| crystal | space group | system | method | result |
|---|---|---|---|---|
| ScAlO3 | R32 | Zn substitutional on Al, substituted fraction x = 1/8 | DFT-PBEsol | lattice constant a 5.083 Å; unit-cell parameter c 13.66 Å; mean dopant-site bond length (CN = 6) 2.097 Å; ΔV/V (per-atom volumes) 1.272 % |
| NbW2S5Se | Cm | two-dimensional crystal, 1 ML | PBE+D3(BJ) | energy of cleavage 0.60 J/m² |
| Ga3Al2PSb4 | Cm | - | DFT-PBE | E_form -0.19 eV atom⁻¹ |
| W3Mo2 | C2/m | (100) surface, 10.6 Å film | EAM (force field) | specific surface energy 2.67 J/m² |
| BaPtSi3(100) | I4mm | 4.4 Å thick layer | DFT-r2SCAN | average distance from each atom to its closest neighbor 2.616 Å; film thickness measured between the outermost atomic centers 3.164 Å; minimum nearest-neighbour distance 2.392 Å |
| In3Ga2P3As2 | Imm2 | (010) surface, 4.1 Å film | PET-MAD-S 1.6 (machine-learned potential) | specific surface energy 0.56 J/m² |
| cubic TaC | - | neutral Ta vacancy, 32-site supercell, μ_C at the C-rich limit | PET-OMat-S (machine-learned potential) | formation enthalpy 2.26 eV |
| In6AlGaP8 | P1 | - | PET-MAD-S 1.6 (machine-learned potential) | E_form -0.41 eV atom⁻¹ |